Computed values

tantalum metal in Im-3m, cubic, randomly distributed Mo_Ta substitutional defects, 3.0 per 100 lattice sites; GGA-PBEsol; shortest distance from Mo to the nearest Mo 2.79 Å; shortest distance from Mo to the nearest Ta 2.75 Å; shortest distance from Ta to the nearest Ta 2.79 Å